Simulation summary

1. Al (space group Fm-3m), lead on a lattice site: r2SCAN + defect scattering theory dilute-limit defect resistivity per at.% 1.03 μΩ cm per at.%
2. dissociation of Zn(C2H5)(hfac)* into Zn(C2H5)* and hfac* on Ru(0001), hfac: hexafluoroacetylacetonate: harmonic transition-state theory on r2SCAN+rVV10//rev-vdW-DF2 (remark: the same calculation in rev-vdW-DF2 missed its lab check on barriers; the saddle has no imaginary mode on a rigid slab) log10 kf(200 °C) in s⁻¹ 10.2, log10 kf(300 °C) in s⁻¹ 10.7, log10 kf(400 °C) in s⁻¹ 11.1, log10 kb (s⁻¹ per site, unit coverages) at 300 °C 10.7, log10 of the reactive sticking coefficient at 300 °C 0.0
3. gas-phase reaction WOBr → WBr + O: a collision-limit estimate on PBE0-D3(BJ) with Lindemann falloff (remark: not checked against measurements) upper-limit log10 k (k in s⁻¹) at 300 °C with 100 Pa of N2 as bath gas -53.3
4. 4H-SiC, phosphorus atom occupying a carbon lattice site complexed with a carbon self-interstitial, 4H host, defect of charge +1 at the C site having 4 Si atoms 1.89 Å away: DFT-r2SCAN (remark: such values missed their lab check; the frozen core may make Si's shifts 10 to 20% too large) initial-state ΔBE(Si 2p) vs. defect-free crystal (single atom at r = 3.4 Å from defect center) 0.19 eV, initial-state ΔBE(Si 2p) vs. defect-free crystal (single atom at r = 3.6 Å from defect center) 0.06 eV